DFT results

At the r²SCAN on HSE06 geometries level, Mn on Ga's site in β-Ga2O3 in C2/m (charge 0, spin 2, on the Ga site with 6 O at a mean 2.00 Å, about C1 symmetry, nucleus: Ga with 4 O at 1.83 to 1.87 Å, 3.28 Å from the atom with the most spin, mean of 2 alike) (remark: the isotropic part lacks core polarization; in a test radical the isotropic part was over 25% off the all-electron value) shows a Fermi contact term for ⁶⁹Ga of 8.50 MHz and a Ga-69 dipolar hyperfine constant A_dip (A∥ = A_iso + 2A_dip) of 0.72 MHz. According to DFT (r2SCAN), an In atom (bonded to 5 O; 2.78 Å from the defect) at interstitial H (charge +1; as a hydroxyl; nearest metals Ga at 2.4 Å, Ga at 2.6 Å, In at 2.7 Å, In at 2.8 Å and In at 2.8 Å) in non-crystalline InGaZnO4 (remark: not checked against measurements; a learned potential made the glass; without the cell's charged background, about 0.2 eV higher per unit of positive charge; with the core hole its sign may differ) has an In 1s XPS binding energy shift (initial-state approximation) referenced to the mean of all In sites in the defect-free film of 0.35 eV and a change in the atom's initial-state In 1s binding energy on introducing the defect of 0.11 eV. At the B2GP-PLYP-D3(BJ)//ωB97X-D3(BJ) level, the gas-phase dissociative ionization e⁻ + InMe3(CO) → InMe2(CO) + CH3⁺ + 2 e⁻ (remark: not checked against measurements) shows a thermochemical threshold E_th(0 K) of 12.46 eV. According to HSE06 on r²SCAN+rVV10 geometries, the monoclinic P21/c phase of Hf0.25Zr0.75O2 with 3.12% uncompensated vacancies on the O sublattice (fully relaxed, single Zr24Hf8O62 SQS) (remark: not checked against measurements) has a theoretical band gap (counting any defect levels) of 1.6 eV. At the ωB97M-V//ωB97X-D3(BJ) level, the gas-phase dissociative electron attachment e⁻ + Mg(OMe) → Mg + OCH3⁻ (remark: not checked against measurements) shows a thermochemical threshold E_th(0 K) of 0.76 eV. According to rev-vdW-DF2, the reaction WF* → W* + F* on W(110) (remark: this method missed its lab check) has a reaction barrier measured from the adsorbed reactant of 0.96 eV. At the HSE06 (relaxed in HSE06) level, interstitial H in amorphous In-Ga-Zn oxide (In:Ga:Zn = 1:1:2) (mean over sites) (remark: a learned potential made the glass; probably too shallow; leaves out levels buried in the valence band, so may be too shallow) shows a filled Kohn-Sham defect level of H relative to the conduction band minimum (CBM) in the -1 charge state of -2.03 eV. At the r²SCAN+rVV10//rev-vdW-DF2 level, dissociation of adsorbed AlH(CH3) into Al(CH3)* and H* on Al-terminated Al3Ta(110) (remark: the same calculation in rev-vdW-DF2 missed its lab check; the top lies below the separated reactants or products) shows a reaction barrier measured from the adsorbed reactant of 0.45 eV. According to DFT (r2SCAN), an In atom (bonded to 5 O and 1 H; to 6 O without the defect; 2.03 Å from the defect) at an O vacancy holding two H (charge 0; as two H on metals; the missing O was bonded to 3 In; nearest metals In at 1.9 Å, In at 2.1 Å, In at 2.1 Å, In at 3.7 Å and In at 3.7 Å) in amorphous In-Ga oxide (In:Ga = 3:1) (remark: such values missed their lab check, which had only other elements; a learned potential made the glass) has a QCC C_Q for In-115 of -134 MHz and an electric field gradient asymmetry parameter of 0.87. According to r²SCAN+rVV10, the reaction H2(g) + Cl* → H* + HCl(g) (exchange with a surface group; the two bonds swap partners) at a surface Si atom on 4H-polytype SiC(11-20) otherwise covered by H (co-adsorbed H on an adjacent C, slab supercell with 1.07 nm² surface area per side) has a d(H–Si) at the TS (bond formed) of 1.83 Å, a d(H–Cl) at the TS (bond formed) of 1.89 Å, a R(H-H) in the transition-state geometry, bond broken of 0.81 Å, a TS bond length of the Si–Cl bond that is cleaved of 2.54 Å and a lower bound on the TS imaginary frequency of 352 1/cm. At the DFT (r2SCAN) level, a Zn atom (bonded to 4 O at 1.94 to 2.05 Å) in amorphous multicomponent oxide with In, Ga and Zn cations in a mole ratio of 1:3:2 (pristine, quenched model 4) (remark: such values missed their lab check; a learned potential made the glass; the sign means little, as η is near 1) shows a nuclear quadrupole coupling constant C_Q of ⁶⁷Zn of 7.4 MHz and an electric field gradient asymmetry parameter of 0.96. At the harmonic transition-state theory on RPBE//rev-vdW-DF2 level, the reaction Ir(acac)(CO)2* → Ir(CH3C(O)CC(CH3)O)(CO)2* + H* on Ir(111) precovered with 2.5 acac per nm² (1.61 nm² cell, acac: acetylacetonate) (remark: may be too fast, as any rise to the separated fragments isn't counted) shows a decadic logarithm of the reactive sticking coefficient at 300 °C in the absence of blocking by the layer of -39.9. According to r²SCAN on r²SCAN+rVV10 geometries, a surface O atom (bonded to 3 Ru, and to Ti of the adsorbate; 0.4 Å above the adsorbate-free surface's top heavy atom; one of 2 alike) beside the adsorbed product of the step TiCl4 → TiCl3* + Cl* on (0001) face of ruthenium with 25% of its hcp hollows filled by oxygen in a 2×2 superstructure (adsorption density 0.99 nm⁻²) (remark: the product may have lower forms) has a Q_Bader of O (ground state) of -1.01 e, a Bader charge of O with the core hole (hole charge included) of -0.72 e and a range (max − min) of O 1s shifts over like atoms in the initial-state approximation of 0.25 eV. At the BEEF-vdW on rescaled rev-vdW-DF2 geometries level, W in place of one Al atom 2.7 Å below the Al-terminated γ-TiAl(110) surface (indices of the four-atom cell) (remark: the same calculation in rev-vdW-DF2 missed its lab check on pure metals) shows a substitutional formation energy E_form (W supplied by solid tungsten, Al removed to solid aluminum) of 1.05 eV and a segregation energy E_seg with respect to the same type of site at a depth of 5.5 Å (negative if this site is favoured) of 0.09 eV. At the harmonic transition-state theory on optB88-vdW//rev-vdW-DF2 level, the reaction Ta((CH3)3CN)(N(CH3)2)(NH2)* → Ta((CH3)3CN)(N(CH3)2)* + NH2* on N-terminated ε-TaN(10-11) (remark: the same calculation in rev-vdW-DF2 missed its lab check on barriers) shows a log10 of the forward rate constant in s⁻¹ at 200 °C of 2.8, a log10 of the forward rate constant in s⁻¹ at 300 °C of 4.7, a log10 of the forward rate constant in s⁻¹ at 400 °C of 5.9 and a log10(k_rev/s⁻¹) at 300 °C, per site at unit coverages of 2.6. At the ωB97X-D3(BJ) level, the pre-reaction complex for the gas-phase abstraction reaction MoO2I2 + H → MoO2I + HI (spin multiplicity 2) shows a length of the Mo–I bond that is cleaved in the reaction of 2.73 Å, a molybdenum-iodine bond order from Mayer analysis for the bond that the reaction breaks of 0.78, a r_H–I (bond formed during the reaction) of 1.98 Å and a Mayer bond index of the H-I bond that the reaction creates of 0.36. According to HISS + one-dimensional multiphonon theory with HSE06 coupling, a substitutional Ge impurity at the N site in β-silicon nitride (N site type: 3 × Si at mean 1.74 Å, spin polarization 1 μB at q = 0 and 0 μB at q = -1, metastable minimum used for q = 0) (remark: one charge is never the lowest (negative U); it has rearranged away from the named sites; one vibration describes it poorly; from an extrapolated curve; other routes probably dominate; such values missed their lab check badly, and real capture can be far faster) has a hole trapping cross-section at 300 K, direct multiphonon mechanism, trap charge -1 before capture of 2.1e-22 cm². According to HSE06 on r²SCAN geometries, an O atom (bonded to 3 In at 2.08 to 2.09 Å) in amorphous multicomponent oxide with In, Ga and Zn cations in a mole ratio of 4:2:3 (pristine, quenched model 3) (remark: such values missed their lab check; a learned potential made the glass) has a ¹⁷O quadrupolar coupling constant C_Q of 4.57 MHz. At the ωB97M-V/C-PCM//B3LYP-D4 with no outer waters and a literature proton hydration energy level, the dissociation step [Co(H3SiO4)(H2O)5]⁺ = [Co(H3SiO4)(OH)(H2O)4] + H⁺ (aqueous) (ligand, in any protonation state: silicate) (remark: the same calculation in ωB97M-V/SMD missed its lab check) shows a pKa value at 25 °C of 9.2. At the r²SCAN + T-matrix level, a substitutional Ti impurity at the Al site in w-aluminum nitride (charge state q = 0, spin S = 1/2) (remark: not checked against measurements; leaves out scattering by the defect's spin or reorientation) shows a resonance frequency for phonon scattering of 4.3 THz. At the HSE06 on r²SCAN geometries level, a Zn atom (bonded to 4 O; 3.51 Å from the defect) at an O vacancy holding two H (charge +2; as one H on metal and a hydroxyl; the missing O was bonded to 4 Zn; nearest metals Zn at 2.1 Å, Zn at 2.2 Å, Zn at 2.3 Å, Zn at 2.8 Å and Zn at 3.7 Å) in amorphous oxide of Ga and Zn in the atomic ratio 1:5 (remark: such values missed their lab check; a learned potential made the glass) shows a nuclear quadrupole coupling constant C_Q of ⁶⁷Zn of 14.6 MHz. According to DFT-LDA, a rutile cell of 8 TiO2 formula units with 2 Ti replaced with Ga and 1 O atom removed ((101) epilayer commensurately strained on MoO2, most stable atomic arrangement identified, sp. gr. P1, crystallographic axes of ideal rutile) (remark: not checked against measurements; for one orientation of the dopants) has a cell parameter a of 4.575 Å, a length of lattice vector b of 4.815 Å, a c-axis lattice constant of 2.911 Å, a V/Z of 32.00 Å³ and a maximum deviation of the cell angles from 90° of 2.8 degrees. At the PBE0-D3(BJ)//ωB97X-D3(BJ) level, gaseous Ni(iPr-amd)⁻ (singlet, rearranged, anion of: (N,N'-diisopropylacetamidinato)nickel) (remark: lacks the spin-orbit correction) shows an electronic energy of the triplet state with respect to the singlet state of 0.06 eV. At the DFT (PBEsol) level, tetragonal (P42/nmc) Hf0.5Zr0.5O2 with Al on 12.5% of the cation sites, Ce on 6.25% of the cation sites and compensating vacancies on 3.12% of the O sites (stress-free, one quasi-random Hf13Zr13Al4Ce2O62 cell) (remark: the same calculation in r2SCAN+rVV10 missed its lab check; the tetragonal cell is distorted, and is tetragonal only on average) shows a ⟨ε^S⟩, static relative permittivity of 28.5, a smallest principal static relative permittivity, strain-clamped of 22.3, a middle eigenvalue of the static dielectric tensor at fixed strain of 29.6 and an ε_max^S (static, largest principal value) of 33.6. At the DFT (r2SCAN) level, interstitial Al in Al3Li in Pm-3m (having pushed one Li off its site) shows a relaxation volume in a 216-site supercell of 16.6 Å³, a separation between the defect atom and its nearest Li neighbour of 2.83 Å and a Bader charge of the Al defect atom of 0.14 e. According to r²SCAN+rVV10, the Ni_3 cluster on a 1T-HfS2 monolayer (before reaction with the surface) (remark: this method missed its lab check) has an energy of the heaped or upright form less the flat-lying form of 2.18 eV. According to ωB97M-V//r²SCAN+rVV10, NO adsorbed on Si(111), with one H on each top Si atom (coverage 0.87 per nm², reacted: its N on 2 Si, inserted into a surface bond, and in the surface 1 Si-Si bond opened) (remark: not checked against measurements; other products may be lower) has an energy of reactive adsorption from the gas phase, negative for exothermic adsorption of -0.30 eV. At the r²SCAN-D4/SMD//B3LYP-D4 level, the Si-N bond-breaking reaction in wet etching of silicon nitride by aqueous HF plus H3O⁺ (cluster model Si(OH)F2-NHSiH3) (microsolvated by 3 additional H2O, c(preassociated etchant) = 1 mol/L, competing associative path, not the lowest path found) (remark: this method missed its lab check; rough, as a constrained structure stands in for a saddle; ωB97M-V's Si-N barriers are far below those from measured etch rates) shows a ΔG‡(25 °C, largest rise from reactants or any earlier minimum) of 47.3 kJ mol⁻¹. At the r²SCAN+rVV10//rev-vdW-DF2 level, the H-elimination step cyclo[C(CHC)CHCHCHCH]* → cyclo[C(CC)CHCHCHCH]* + H* on an Mo(110) slab (remark: the same calculation in rev-vdW-DF2 missed its lab check) shows a reaction barrier measured from the adsorbed reactant of 0.79 eV. At the rev-vdW-DF2 level, the band of the O-H stretch of weakly hydrogen-bonded OH bonded to Si (the higher in wavenumber of 2 such; one mode per cell) at the reacting site after the step Hf-O-H* + ZrCl4 → Hf-O-ZrCl3* + HCl (earlier: HfCl4 binds at O-H and loses Cl as HCl, then H2O replaces the grafted group's Cl with OH, releasing HCl (three times)) on (101) surface of α-cristobalite SiO2 with 4.9 Q³ silanols/nm² (computational cell 1.6 nm² in area) (remark: such values missed their lab check in r2SCAN+rVV10; the product may have lower forms) shows a ν̃_harm of 3549 1/cm. At the r²SCAN-D4//PBE0-D3(BJ) level, the gas-phase reaction CrO3 → CrO2 + O (remark: not checked against measurements) shows a DH_298 (bond dissociation enthalpy) of 486.7 kJ mol⁻¹. According to RPBE on r²SCAN geometries, Mo dissolved in Rh (rhodium) in Fm-3m, #225 (remark: the same calculation in r2SCAN missed its lab check on differences between solutes; this route is in doubt) has an equilibrium activation energy for diffusion by the vacancy mechanism, relative to its most stable site of 3.67 eV.